Calculated properties

F at the Σ3 (111)[1-10] symmetric tilt grain boundary in fcc Cu, one solute atom per 0.66 nm² by r2SCAN (remark: not checked against measurements) -> free-surface segregation energy from a substitutional site in bulk Cu (negative if bound) (solute left where the cleavage finds it) -1.73 eV